compound  symmetry  case  functional  calculated band gap [eV]
Ga3B2P3Sb2  R3m  -  rSCAN  0.00
trigonal CaLaPd2As2  #164  +1.2% [11-20] uniaxial strain  GGA-PBEsol  0.00